DFT results

At the HSE06 level, Rb2PdBrCl2I (Amm2, orthorhombic) (remark: doubtful) shows a harmonic average of the effective mass of holes over crystal directions of 1.809 mₑ. At the PBEsol level, Rb2Sc2P2S (I4/mmm, tetragonal) shows an average DOS within approximately ±0.2 eV of the Fermi level of 0.336 states/eV per atom. According to PBEsol, Ag3NbS3Te (R3m, rhombohedral) has an enthalpy of formation of -0.42 eV/atom. At the r2SCAN level, Ta2Au2C (R-3m) shows a D_calc of 16.59 g cm⁻³, a mean distance to the closest neighbouring atom of 2.440 Å, a lattice parameter a of 3.130 Å, a c-axis length of 27.18 Å and a mean bond length between the Ta site and its 3 nearest neighbours of 2.183 Å. According to evGW0@r2SCAN, Ag2InF5 (Cmcm, orthorhombic) (biaxially strained by -0.5% in the (010) plane) has a calculated direct band gap of 4.375 eV. At the HSE06 level, Ag5CoSn2 (R3m, rhombohedral) (remark: doubtful) shows an enthalpy of formation of 0.01 eV/atom. According to rVV10, C4H10Br2CuN10 (P-1, triclinic) (remark: doubtful) has an electron effective mass of 5.56 mₑ. According to r2SCAN, VCrO2 (R-3m, rhombohedral) (lattice fixed to that of VMoO2) has an average DOS within approximately ±0.2 eV of the Fermi level of 0.575 states/eV per atom, a ⟨vF⟩ of 3.894 10⁵ m/s, a spin polarization around the Fermi energy of 35.03 % and a largest atomic spin magnetic moment of 3.186 Bohr magnetons.